HSE06 predicts that the neutral Ne interstitial (Ne_i) in Hf3N (space group #182) (24-atom cell, Hf-rich) (remark: doubtful: it includes the strain energy of another functional's geometry) has a formation energy of 5.30 eV.
HSE06 gives a neutral Sc vacancy (V_Sc) (13-fold site) in AgRh2Sc3 (space group #123) (24-atom cell, from the pure elements) (remark: doubtful: it includes the strain energy of another functional's geometry) a formation energy of 2.70 eV.
r2SCAN predicts that neutral interstitial Ga (Ga_i) in Ga2Cu3Sc (space group #194) (36-atom cell, from the pure elements) has a formation energy of 1.14 eV.
PBEsol predicts that a neutral Pd vacancy (V_Pd) (site 3 of 3) in AgPd5Ca6 (space group #65) (36-atom cell, from the pure elements) has a formation energy of 1.12 eV.
PET-OMAD-S (machine-learned potential) gives a neutral Ge vacancy (V_Ge) (site 3 of 4) in Ge4Bi3InTe10 (space group #6) (36-atom cell, from the pure elements) (remark: doubtful: it includes the strain energy of another functional's geometry) a formation energy of 1.36 eV.
BLYP predicts that a neutral O vacancy (V_O) (5-fold site) in Ta3Sr2NaO9 (space group #164) (30-atom cell, from the pure elements) (remark: doubtful: it includes the strain energy of another functional's geometry) has a formation energy of 6.35 eV.
PBEsol gives a neutral Au antisite on the Al site (Au_Al) in AlAuNiZr (space group #187) (32-atom cell, from the pure elements) a formation energy of 1.08 eV.
PET-OMat-S (machine-learned potential) gives the neutral Li interstitial (Li_i) in barium thiosilicate (space group #11) (28-atom cell, from the pure elements) a formation energy of -0.37 eV.
PET-OMat-S (machine-learned potential) predicts that a neutral W vacancy (V_W) in a sheet of ordered W0.5Mo0.5Se0.5Te1.5 (36-atom cell, from the pure elements) has a formation energy of 2.67 eV.
HSE06 gives a neutral B interstitial in Ta2CN (space group P-6m2) (32-atom cell, from the pure elements) (remark: doubtful: it includes the strain energy of another functional's geometry) a formation energy of -2.28 eV.
r2SCAN+SOC predicts that a neutral vanadium antisite on the Mo site (site 1 of 3) in Mo6VTa (space group #123) (32-atom cell, from the pure elements) has a formation energy of -0.14 eV.
HSE06 gives a neutral N vacancy (next to 6 Ta) in Ta2NbN3 (space group P63/mmc) (48-atom cell, from the pure elements) (remark: doubtful: it includes the strain energy of another functional's geometry) a formation energy of 3.38 eV.
HSE06 gives a neutral Sc-on-Al antisite in ScGaAlN3 (space group Cmc21) (24-atom cell, from the pure elements) (remark: doubtful: it includes the strain energy of another functional's geometry) a formation energy of -0.23 eV.
PET-OMat-S (machine-learned potential) gives a neutral Zn antisite on the Li site (Zn_Li) in ZnLiRbSe2 (space group #119) (25-atom cell, from the pure elements) a formation energy of 2.08 eV.
TPSS predicts that a neutral Pa vacancy (V_Pa) in protactinium diphosphide (space group #129) (24-atom cell, P-rich) (remark: doubtful: it includes the strain energy of another functional's geometry) has a formation energy of 2.12 eV.
r2SCAN+D3(BJ) predicts that a neutral As vacancy (V_As) (site 3 of 5) in ordered GaP0.375As0.625 (space group #160) (48-atom cell, from the pure elements) has a formation energy of 3.71 eV.
r2SCAN gives a neutral Cu vacancy (V_Cu) in Cu2Au4Sr3 (space group #12) (27-atom cell, from the pure elements) a formation energy of 0.08 eV.
r2SCAN+SOC gives a neutral Hf vacancy (V_Hf) (site 2 of 4) in ordered HfTa0.25Nb0.75N2 (space group #6) (32-atom cell, from the pure elements) (remark: doubtful: it includes the strain energy of another functional's geometry) a formation energy of 3.56 eV.
PBEsol gives a neutral Ti vacancy (V_Ti) in IrTiGe (space group #190) (36-atom cell, from the pure elements) a formation energy of 3.32 eV.
PBEsol+D3 gives a neutral As vacancy (V_As) in B2AsP (space group #115) (32-atom cell, from the pure elements) (remark: doubtful: it includes the strain energy of another functional's geometry) a formation energy of 5.59 eV.
HSE06 gives a neutral Ni vacancy (V_Ni) in NiIr9Ti2 (space group #123) (48-atom cell, from the pure elements) (remark: doubtful: it includes the strain energy of another functional's geometry) a formation energy of 1.88 eV.
HSE06 gives a neutral Ti vacancy (V_Ti) (next to 6 Au, 6 Ti and 2 Zr) in ordered Zr0.25Ti0.75Au (space group #99) (32-atom cell, from the pure elements) (remark: doubtful: it includes the strain energy of another functional's geometry) a formation energy of 3.07 eV.
HSE06 gives neutral interstitial Te (Te_i) in ordered Cd0.2Hg0.2Zn0.6Te (space group #1) (30-atom cell, from the pure elements) (remark: doubtful: it includes the strain energy of another functional's geometry) a formation energy of 2.14 eV.
r2SCAN gives a neutral Te vacancy in PtGeTe (space group Pca21) (24-atom cell, from the pure elements) a formation energy of 2.11 eV.